{"formula": "vanadium mononitride", "sg": "No. 187", "case": "one Cl atom captured by the N monovacancy, Cl adjacent to 6 V and 8 N, including the cost of creating the N vacancy, relative to gas-phase Cl2 and pure nitrogen", "xc": "RPBE on rescaled r2SCAN geometries", "remark": "not checked against measurements", "heat of solution without zero-point correction [eV]": 3.98, "energy of solution corrected for zero-point vibrations using r2SCAN frequencies [eV]": 4.05}
{"formula": "purple gold", "sg": "No. 225", "case": "vanadium dopant on an Al site", "xc": "RPBE on r2SCAN geometries", "remark": "not checked against measurements", "heat of solution of vanadium (references: bulk V and bulk Al) [eV]": 1.46}
{"formula": "rhodium aluminide", "sg": "No. 221", "case": "Ag dopant on a Rh site (Ag_{Rh}), rich limits from the elemental reference phases or the onset of spontaneous vacancy formation, neglecting secondary compound phases", "xc": "RPBE on r2SCAN geometries", "remark": "not checked against measurements", "solution energy of Ag under Rh-rich conditions, relative to bulk Ag [eV]": 2.50, "solution energy of Ag under Al-rich conditions, relative to bulk Ag [eV]": 0.91}
{"formula": "zirconium disilicide", "sg": "No. 63", "case": "one C atom captured by the Si monovacancy, vacancy-trapped C, energetically preferred among inequivalent Si sites, 2 Si nearest neighbours, vacancy creation counted, C source CH4 with H2 evolved, extracted Si to the pure element", "xc": "PBEsol on rescaled r2SCAN geometries", "remark": "not checked against measurements", "heat of solution without zero-point correction [eV]": 3.60, "energy of solution corrected for zero-point vibrations using r2SCAN frequencies [eV]": 3.01}
{"formula": "one Co interstitial in phosphorus-doped silica glass with one P per eight Si", "case": "charge state +3, EF at midgap, averaged over the lowest-energy site of each cell", "xc": "DFT-r2SCAN", "remark": "not checked against measurements; the glass is a bond-switching model; charge or spin leaves the guest in some cells; an electronic state is unsure", "heat of solution relative to bulk Co [eV]": 7.37, "solution energy (atomic Co reference) [eV]": 2.74}
{"formula": "trimolybdenum silicide", "sg": "No. 223", "case": "Os interstitial (Os_{i})", "xc": "RPBE on r2SCAN geometries", "remark": "not checked against measurements; a lower, disordered structure isn't counted; it pushes an atom of Si off its site", "dissolution energy of Os, referenced to bulk Os [eV]": 6.45}
{"formula": "aluminum", "sg": "No. 225", "case": "bound vacancy–sulfur pair, relative to the vacancy-free host, S adjacent to 9 Al, H2S as S source and H2 as by-product", "xc": "RPBE on rescaled r2SCAN geometries", "remark": "not checked against measurements", "heat of solution without zero-point correction [eV]": 1.03, "energy of solution corrected for zero-point vibrations using r2SCAN frequencies [eV]": 0.93}
{"formula": "Ta2N", "sg": "P-31m", "case": "Os on Ta's site", "xc": "optB86b-vdW on r2SCAN geometries", "remark": "not checked against measurements", "heat of solution of osmium (references: bulk Os and bulk Ta) [eV]": 2.78}
{"formula": "titanium diboride", "sg": "No. 191", "case": "Ir dopant on a Ti site (Ir_{Ti})", "xc": "optB86b-vdW on r2SCAN geometries", "remark": "not checked against measurements; may not be converged with the cell's size", "heat of solution of iridium (references: bulk Ir and bulk Ti) [eV]": 5.11}
{"formula": "PtAl2", "sg": "Fm-3m", "case": "La on Pt's site", "xc": "PBEsol on r2SCAN geometries", "remark": "not checked against measurements", "heat of solution of lanthanum (references: bulk La and bulk Pt) [eV]": 3.45}
{"formula": "tantalum mononitride", "sg": "No. 189", "case": "one He atom captured by the Ta monovacancy, He at V_Ta, lowest-energy of the inequivalent Ta sites, CN = 6 N + 2 Ta, E_f of V_Ta included, μ_He from He gas, μ_Ta from pure Ta", "xc": "PBEsol on rescaled r2SCAN geometries", "remark": "not checked against measurements", "heat of solution without zero-point correction [eV]": 4.17, "energy of solution corrected for zero-point vibrations using r2SCAN frequencies [eV]": 4.27}
{"formula": "OsAl", "sg": "No. 221", "case": "Hf dopant on an Os site (Hf_{Os}), rich limits from the elemental reference phases or the onset of spontaneous vacancy formation, neglecting secondary compound phases", "xc": "RPBE on r2SCAN geometries", "remark": "not checked against measurements", "solution energy of Hf under Os-rich conditions, relative to bulk Hf [eV]": 0.09, "solution energy of Hf under Al-rich conditions, relative to bulk Hf [eV]": -0.64}
{"formula": "nickel monoaluminide", "sg": "No. 221", "case": "one I atom captured by the Ni monovacancy, I coordinated by 8 Al and 6 Ni, vacancy formation energy included, I from HI releasing H2, removed Ni referenced to elemental Ni", "xc": "PBEsol on rescaled r2SCAN geometries", "remark": "not checked against measurements", "heat of solution without zero-point correction [eV]": 6.00, "energy of solution corrected for zero-point vibrations using r2SCAN frequencies [eV]": 6.02}
{"formula": "excess Ir atom in non-crystalline Hf2Si2O5N2", "case": "charge state +2, EF at midgap, averaged over the lowest-energy site of each cell", "xc": "DFT-r2SCAN", "remark": "not checked against measurements; a learned potential made the glass", "heat of solution relative to bulk Ir [eV]": 3.98, "solution energy (atomic Ir reference) [eV]": -3.13}
{"formula": "niobium disilicide", "sg": "No. 180", "case": "Ge dopant on a Nb site (Ge_{Nb})", "xc": "RPBE on r2SCAN geometries", "remark": "not checked against measurements", "heat of solution of germanium (references: bulk Ge and bulk Nb) [eV]": 4.74}
{"formula": "an extra Ag atom in hydrogenated amorphous silicon carbide (SiC:H) with 42% H", "case": "charge -1, Fermi level at mid-gap, mean over cells' lowest sites", "xc": "DFT-r2SCAN", "remark": "not checked against measurements; the glass is a bond-switching model", "heat of solution relative to bulk Ag [eV]": 1.99, "solution energy (atomic Ag reference) [eV]": -0.88}
{"formula": "excess Bi atom in non-crystalline Ir45Ta55", "case": "largest-void insertion with ionic relaxation, mean of the per-site values", "xc": "RPBE on r2SCAN geometries", "remark": "not checked against measurements; a learned potential made the glass", "heat of solution relative to bulk Bi [eV]": 2.31, "solution energy at the transition state of the lowest-barrier hop (bulk Bi reference) [eV]": 3.87}
{"formula": "TiAl3", "sg": "I4/mmm", "case": "Bi on Ti's site, rich limits set by the pure elements or spontaneous vacancies, ignoring other compounds", "xc": "optB86b-vdW on r2SCAN geometries", "remark": "not checked against measurements", "solution energy of Bi under Ti-rich conditions, relative to bulk Bi [eV]": 3.87, "solution energy of Bi under Al-rich conditions, relative to bulk Bi [eV]": 2.26}
{"formula": "Nb2N", "sg": "P-31m", "case": "interstitial Cl, most stable site, Cl taken from Cl2 gas", "xc": "r2SCAN+rVV10 on rescaled r2SCAN geometries", "remark": "not checked against measurements; the lowest interstitial has a host atom off its site, which may take a high barrier to reach; in the undisturbed crystal it would dissolve less, bind to vacancies more strongly and perhaps move faster", "heat of solution without zero-point correction [eV]": 3.50, "energy of solution corrected for zero-point vibrations using r2SCAN frequencies [eV]": 3.54}
{"formula": "excess Ca atom in non-crystalline Ga2O3", "case": "charge state +2, EF at midgap, averaged over the lowest-energy site of each cell", "xc": "DD-PBE0 on r2SCAN geometries", "remark": "not checked against measurements; a learned potential made the glass", "solution energy (atomic Ca reference) [eV]": -7.98}
{"formula": "Mo3Al", "sg": "No. 223", "case": "Sb dopant on a Mo site (Sb_{Mo}), rich limits from the elemental reference phases or the onset of spontaneous vacancy formation, neglecting secondary compound phases", "xc": "PBEsol on r2SCAN geometries", "remark": "not checked against measurements", "solution energy of Sb under Mo-rich conditions, relative to bulk Sb [eV]": 2.39, "solution energy of Sb under Al-rich conditions, relative to bulk Sb [eV]": 2.07}